Compound & Space group & System & Method & Remark & Result \\
\hline
PbCdSeTe & R3m & - & PET-MAD-S 1.6 (machine-learned potential) & - & bulk modulus 47 GPa \\
GaAlBi2 & P3m1 & (11-20) surface, 8.9 Å film & GGA-PBEsol & - & mean nearest-neighbor separation 2.722 angstrom; film thickness measured between the outermost atomic centers 7.309 angstrom; minimum interatomic distance 2.701 angstrom \\
trigonal InAuPdSn(11$\bar{2}$0) surface & P3m1, no. 156 & thickness t = 4.2 Å & GGA-PBE & doubtful: it includes the strain energy of another functional's geometry & surface energy σ 0.7 J m-2 \\
trigonal NbWCN(11$\bar{2}$0) surface & P3m1, no. 156 & thickness t = 5.8 Å & GGA-PBEsol & - & surface energy σ 3.5 J m-2 \\
NiAs-type MgTe(10$\bar{1}$0) surface & P6$_3$/mmc, no. 194 & thickness t = 14.5 Å & GGA-PBEsol & - & surface energy σ 0.5 J m-2 \\
NaLuS2 & R-3m & K substituting for Na, 1 in 7 & GGA-PBE & - & ΔE$_{sub}$ 0.1 eV \\
orthorhombic CoCuO$_4$(100) surface & Cmmm, no. 65 & thickness t = 9.1 Å & revPBE & doubtful: the run may have ended in a false, metastable or unconverged electronic or spin state & net magnetic moment μ 0.2 Bohr magnetons per atom \\
tetragonal Ti$_4$TaNbRu$_6$ & I4mm, no. 107 & neutral Ta$_\text{Ti}$ (site 3 of 4), simulation box of 24 atoms & GGA-PBE & doubtful & mean density of states in a window of roughly ±0.4 eV centred on E$_F$ 0.739 states/eV per atom \\